DFT results

gas-phase ion-pair formation e⁻ + MoCp(OMe)2 → MoCp(OMe)⁺ + OCH3⁻ + e⁻ by ωB97M-V//ωB97X-D3(BJ) (remark: not checked against measurements) → 0 K thermochemical threshold energy 7.81 eV
monoclinic hafnium dioxide [P21/c], carbon interstitial, charge +1, spin 1/2, about C1 symmetry, nucleus: C with 2 O at 1.41 to 1.42 Å and 2 Hf at 2.32 to 2.39 Å, part of the defect and with the most spin by HSE → smallest-magnitude principal value of the ¹³C hyperfine tensor 53.9 MHz, middle principal component of the carbon-13 HFC tensor (ordered by magnitude) 56.2 MHz, principal ¹³C hyperfine coupling constant of largest magnitude 257 MHz, part of the ¹³C hyperfine constant a_iso due to core-electron spin polarization -74.2 MHz
the reaction HCO* → CO* + H* on Mo(321) by optB88-vdW//rev-vdW-DF2 (remark: not checked against measurements) → reaction energy for separately adsorbed reactants and products -0.40 eV
polar orthorhombic (Pca21) Hf0.5Zr0.5O2 with Te on 3.12% of the cation sites, stress-free, one quasi-random Zr16Hf15TeO64 cell, uniform polarization reversal through the tetragonal structure by GGA-PBEsol (remark: not checked against measurements) → energy barrier for polarization reversal 65.6 meV per formula unit, total energy change on polarization reversal with the dopant configuration frozen 0.5 meV per formula unit, Ps = ΔP/2 along the c axis 52.5 μC/cm²
formation of surface-bound Al(Me-amd) and C2H5 species from adsorbed Al(Me-amd)(C2H5) on the Al/Rh-terminated (110) facet of RhAl, Me-amd: N,N'-dimethylacetamidinate by r2SCAN+rVV10//rev-vdW-DF2 (remark: this method puts whole depositions too far uphill) → reaction energy for separately adsorbed reactants and products 0.06 eV
asymmetric Σ3 (55-4)/(-1-18) tilt boundary about [1-10] in face-centred cubic copper by r²SCAN (remark: not checked against measurements) → work of separation relative to the crystal's relaxed free surfaces 2.82 J m⁻², work of separation of the perfect crystal along the grain boundary planes 3.50 J m⁻²
amorphous Si3N4 with 4.3×10¹⁴ cm⁻² NH2 and 4.3×10¹⁴ cm⁻² NH, reaction [C2HN3]H* + RuO4 → [C2HN3]ORuO2(OH)* at a full inhibitor layer of 1,2,4-triazole (bound by triazole + NH2* → C2H2N3* + NH3; 3.4 per nm²), surface cell area 1.16 nm², p = 10 Pa by transition-state theory on optB88-vdW//r2SCAN+rVV10 (remark: not checked against measurements; its edge-sharing tetrahedra may be unusually reactive; one patch of a glass that a learned potential made; the slab has a lower form; with estimated vibrations) → kB T² d ln k/dT for the reaction from the adsorbed state at 250 °C 1.18 eV, log10(k/s⁻¹) from the adsorbed state at 250 °C 0.4, common logarithm of the rate coefficient for the reverse process (per second) at 250 °C -6.4, log10 of the reaction probability per surface collision at 250 °C -9.6
oxygen vacancy in amorphous In–Ga–Zn–O (In:Ga:Zn = 2:1:2), 161-atom supercell, sample 4 by HSE06 + transition-state theory with r2SCAN prefactors (remark: a learned potential made the glass; not checked against measurements; corrected for the glass's own relaxation) → Ea of defect diffusion in charge state +2, 100–400 °C 1.45 eV, log10 of the frequency factor D0 for diffusion in cm²/s, charge +2, 100–400 °C -1.3
amorphous WO3 surface bearing 4.1 OH groups per square nanometer, a model of the native oxide on W metal, reaction C4H9S* + H2O → BuSH + OH* at a full inhibitor layer of butanethiol (bound by BuSH + OH* → C4H9S* + H2O; 4.1 per nm²), lateral cell area: 1.46 nm² by optB88-vdW//r2SCAN+rVV10 (remark: r2SCAN+rVV10 missed its lab check on layers' densities and losses; an approximate top, which may be no true saddle; one patch of a glass that a learned potential made) → Ea from the adsorbed state 1.46 eV, apparent activation energy relative to the separated reactants 0.91 eV
orthorhombic CaPdPb [Pnma], r²SCAN geometry, b < a < c setting by r2SCAN + Boltzmann transport with a constant mean free path (remark: this method missed its lab check; the bands' parts of the mean Hall coefficient nearly cancel, so unequal scattering could change even its sign) → ordinary RH (B ∥ a, B → 0, 295 K) 0.162 ×10⁻¹⁰ m³/C, ordinary Hall coefficient R0 at 295 K in a weak field parallel to b (negative for electron-like carriers) -2.28 ×10⁻¹⁰ m³/C, ordinary Hall resistivity per unit field ρH/B at 295 K for weak B along c (negative for electron-like conduction) -4.08 ×10⁻¹⁰ m³/C, ordinary RH at 295 K (low-field limit, directional average, negative if electron-like) -2.06 ×10⁻¹⁰ m³/C
non-crystalline In–Ga–Zn oxide with [In]:[Ga]:[Zn] = 1:3:6, O atom (bonded to 4 Zn at 1.93 to 2.15 Å), quenched sample no. 4, free of defects by r2SCAN with semicore states (remark: such values missed their lab check; a learned potential made the glass; the sign means little, as η is near 1) → NQCC C_Q for ¹⁷O 2.04 MHz
L12 ScGa3 by GGA-PBEsol (remark: not checked against measurements) → spin-summed Fermi surface area 33.7 Å⁻², mean Fermi velocity vF 9.00 ×10⁵ m/s, DOS at EF 0.451 states/(eV atom)
amorphous organosilicate dielectric (SiCOH) averaging 0.33 methyl groups per silicon atom (simulated as Si30C10O55H30), reaction Si-O + H2 → Si-H + H-O of one molecule with one Si-O bond, single reaction site picked for a low TS: breaking bond 1.62 Å, first shell of attacked Si 4 O, first shell of leaving O 2 Si, angle at leaving atom 122° by PBE0-D3(BJ) on r2SCAN+rVV10 geometries (remark: barely checked against measurements; the glass is a bond-switching model; probably about 0.2 eV too low, to judge by coupled cluster on molecules) → reaction barrier measured from the free molecule and the empty glass 2.05 eV, barrier to reaction from the molecule's energetically most favourable state beside the bond 2.17 eV
4H-carborundum [P63mc], boron–oxygen complex (B_C–O_i), 4H, charge state 0, S = 1/2, hexagonal C site, approximately Cs symmetry by HSE (remark: this charge is never the stable one) → spin population summed over all B atoms 0.43 electrons, spin population summed over all C atoms 0.23 electrons, spin population summed over all O atoms 0.09 electrons, spin population summed over all Si atoms 0.25 electrons
InGaZnO4 (amorphous), O atom (bonded to 2 In and 1 Ga; to 3 In and 1 Ga without the defect; 3.23 Å from the defect) at an O vacancy holding two H (charge +2; as one H on metal and a hydroxyl; the missing O was bonded to 2 Ga and 1 Zn; nearest metals Ga at 1.8 Å, Ga at 1.9 Å, Zn at 2.5 Å, Zn at 3.9 Å and Ga at 3.9 Å) by r²SCAN (remark: not checked against measurements; a learned potential made the glass; without the cell's charged background, about 0.2 eV higher per unit of positive charge; with the core hole its sign may differ) → initial-state O 1s binding energy relative to the average for oxygen in the defect-free film -0.34 eV, initial-state chemical shift of the O 1s XPS binding energy from the same atom's defect-free value -0.28 eV
the aqueous cleavage of the Si-O bond of SiH3-OSiH3 (a cluster model of hydrogen silsesquioxane) by F⁻, 3 further explicit waters, etchant at 1 mol/L, associative path by ωB97M-V/C-PCM//B3LYP-D4 (remark: this method missed its lab check; no saddle was found, so a constrained structure stands in for it) → first transition-state free energy referenced to the reactants at infinite separation (silicon–fluorine bond formation, 25 °C) 60.1 kJ mol⁻¹, Gibbs free energy of TS2 (Si–O bond cleavage) relative to the separated reactants at 25 °C 67.0 kJ mol⁻¹
La on Si's site in a stack of amorphous SiO2 between W(110) electrodes with 1.8 more O per nm², 3.0 Å from the electrode's outer plane at interface 1, at a site bonded to 4 O, 8.8×10¹³ per cm² by HSE (remark: one site in one model; the defect moves or rebonds away from this site; includes another atom's leaving its site) → number of electrons transferred from the defect to the electrode (Bader) -0.40, QTAIM atomic charge of La 2.19 e
the aqueous reaction HF + Nb(O)(OH)2(NHNb(O)(OH)2) → Nb(O)(OH)2(NH2) + Nb(O)F(OH)2, undissociated molecules at 1 mol/L in pure water, no explicit solvent by LC-ωPBE-D3(BJ)/SMD//B3LYP-D4 (remark: checked against only a few measurements; the continuum hydrates HF too weakly) → Gibbs free energy of reaction at 25 °C -103.8 kJ mol⁻¹
α-aluminium oxide, hydrogen–hydrogen complex (H_i–H_i), charge +2, C1 symmetry, local vibrational mode: the highest of 6, mainly a stretch of O-H by r²SCAN (remark: rough, as the stretch pulls hard on its neighbours) → ν_harm 3257 cm⁻¹, harmonic frequency with both H atoms of the defect replaced by D 2373 cm⁻¹, harmonic frequency ω with an O atom 0.99 Å away from the defect's H labeled as ¹⁸O instead of ¹⁶O 3247 cm⁻¹
gas-phase dissociative ionization e⁻ + NEtMe → MeN=CH2⁺ + CH3 + 2 e⁻, parent molecule: ethylmethylaminyl radical by PBE0-D3(BJ)//ωB97X-D3(BJ) (remark: not checked against measurements) → 0 K thermochemical threshold energy 10.00 eV
Ru(0001)/a-HfO2/Ru(0001), O atom (bonded to 2 Hf at 1.96 to 2.03 Å with an angle of 112°; 4.9 Å into the amorphous HfO2 from the electrode's outer plane) in a stack by r2SCAN ΔSCF (remark: atoms' shifts narrowly missed their lab check; one small model of the interface; the stack has a lower, rebuilt form; the shift's zero is unsure by a few tenths of an eV) → EB − ⟨EB⟩ for O 1s (average taken in amorphous HfO2, 3–5.5 Å from the metal) -0.92 eV
OH-terminated a-SiO2 (rearranged) after substitution of F for 4.1 OH per nm², reaction OH(surface) + 1/2 F2(g) → F(surface) + 1/2 O2(g) + 1/2 H2(g), lateral cell area of 1.45 nm² by HSE06//r2SCAN+rVV10 (remark: not checked against measurements; a rebuilt layer, which a real surface needn't reach; one patch of a glass that a learned potential made) → average reaction energy from zero to this coverage -0.63 eV
AlN(10-10) slab with a single H adsorbed on every top-layer N and a single NH2 on every top-layer Al, band of the N-H stretch of hydrogen-bonded NH bonded to three Al (one mode per cell) at the reacting site after the step N-H* + Hf(NEtMe)4 → N-Hf(NEtMe)3* + HNEtMe, lateral cell size 0.9 nm² by r2SCAN+rVV10 (remark: noisy force constants; the product may have lower forms; rough for a hydrogen-bonded group) → anharmonic wavenumber estimated from a Morse potential 3003 cm⁻¹
Ni_Si in CoSi2(111) (Si termination, depth 6.1 Å) by RPBE on rescaled rev-vdW-DF2 geometries (remark: the same calculation in rev-vdW-DF2 missed its lab check on pure metals; the thin clean slab is slightly more stable with its upper planes slid) → substitution energy relative to bulk Si and ferromagnetic bulk Ni 0.63 eV